formula  case  theory  result
first transition state in the aqueous cleavage of the Si-N bond of Si(NH2)2F-NHSiH3 (a cluster model of silicon nitride) by acid hydrolysis with H3O⁺  3 further explicit waters, etchant at 1 mol/L, associative path; at this point: Si-O forms  B3LYP-D4/C-PCM  Si-N distance (bond to the leaving group) 1.684 Å; magnitude of the imaginary frequency 66 cm-1; Si-O distance (forming bond) 2.846 Å; angle between the forming bond and the bond to the leaving group 80 degrees
third intermediate in the aqueous cleavage of the Si-N bond of Si(NH2)(OH)2-NH2 (a cluster model of silicon nitride) by water (helped by H3PO4)  3 further explicit waters, etchant at 1 mol/L, associative path; at this point: adduct  B3LYP-D4/C-PCM  Si-N distance (bond to the leaving group) 1.957 Å
first transition state in the aqueous cleavage of the Si-N bond of SiH(NH2)2-NHSiH3 (a cluster model of hydrogen-rich nitride or polysilazane) by HF2⁻  3 further explicit waters, etchant at 1 mol/L, associative path; at this point: Si-F forms  B3LYP-D4/C-PCM  Si-N distance (bond to the leaving group) 1.707 Å; magnitude of the imaginary frequency 89 cm-1; Si-F distance (forming bond) 2.486 Å; angle between the forming bond and the bond to the leaving group 80 degrees
Si(NH2)3–NHSi(CH3)3 in an aqueous environment  dash indicates the target bond, before onset of attack  B3LYP-D4/C-PCM  Si-N distance (bond to the leaving group) 1.723 Å
transition state of the gas-phase reaction Si(CH3)3(N(CH3)2) + Si(OH)3(Si(OH)3) → Si(CH3)3(Si(OH)3) + Si(OH)3(N(CH3)2)  singlet path; second reactant: a molecular model of an oxygen vacancy, which is an Si-Si bond; surface modeled: silica  ωB97X-D3(BJ)  Si-N distance (forming bond) 1.85 Å; Si-N Mayer bond order (forming bond) 0.78
second transition state in the aqueous cleavage of the Si-N bond of Si(SiH3)(NH2)2-NHSiH3 (a cluster model of silicon-rich nitride) by HF with H3O⁺  3 further explicit waters, etchant at 1 mol/L, its parts already together, associative path; at this point: Si-O forms  B3LYP-D4/C-PCM  Si-N distance (bond to the leaving group) 1.743 Å; magnitude of the imaginary frequency 106 cm-1; Si-O distance (forming bond) 2.360 Å; angle between the forming bond and the bond to the leaving group 85 degrees
fifth transition state in the aqueous cleavage of the Si-N bond of Si(NH2)2-NH in the ring Si(NH2)2NH(SiH2NH)2 (a cluster model of silicon nitride) by acid hydrolysis with H3O⁺  3 further explicit waters, etchant at 1 mol/L, associative path; at this point: H transfer  B3LYP-D4/C-PCM  Si-N distance (bond to the leaving group) 1.985 Å; magnitude of the imaginary frequency 171 cm-1
fifth intermediate in the aqueous cleavage of the Si-N bond of Si(NH2)2F-NHSiH3 (a cluster model of silicon nitride) by water (helped by H2SO4)  3 further explicit waters, etchant at 1 mol/L, its parts already together, associative path; at this point: adduct  B3LYP-D4/C-PCM  Si-N distance (bond to the leaving group) 1.936 Å
seventh transition state in the aqueous cleavage of the Si-N bond of Si(NH2)2(OH)-NHSiH3 (a cluster model of silicon nitride) by water (helped by H3PO4)  3 further explicit waters, etchant at 1 mol/L, associative path; at this point: H transfer  B3LYP-D4/C-PCM  Si-N distance (bond to the leaving group) 1.948 Å; magnitude of the imaginary frequency 962 cm-1
third transition state in the aqueous cleavage of the Si-N bond of Si(NH2)3-N(SiH3)2 (a cluster model of silicon nitride) by acid hydrolysis with H3O⁺  3 further explicit waters, etchant at 1 mol/L, associative path; at this point: Si-O forms and 2 H transfers  B3LYP-D4/C-PCM  Si-N distance (bond to the leaving group) 1.805 Å; magnitude of the imaginary frequency 1065 cm-1; Si-O distance (forming bond) 1.994 Å; angle between the forming bond and the bond to the leaving group 175 degrees
fourth intermediate in the aqueous cleavage of the Si-N bond of Si(NH2)3-N(SiH3)2 (a cluster model of silicon nitride) by water (helped by NH3)  3 further explicit waters, etchant at 1 mol/L, associative path; at this point: adduct  B3LYP-D4/C-PCM  Si-N distance (bond to the leaving group) 2.068 Å; Si-O distance (new bond) 1.613 Å; angle between the new bond and the bond to the leaving group 87 degrees
the second transition state in the aqueous cleavage of the Si-N bond of SiF3-N(SiH3)2 (a cluster model of silicon nitride) by HF2⁻ with NH4⁺  3 further explicit waters, etchant at 1 mol/L, its parts already together, associative path; at this point: Si-F forms and H transfer  B3LYP-D4/C-PCM  Si-N distance (bond to the leaving group) 1.756 Å; magnitude of the imaginary frequency 88 cm-1; Si-F distance (forming bond) 2.402 Å; angle between the forming bond and the bond to the leaving group 179 degrees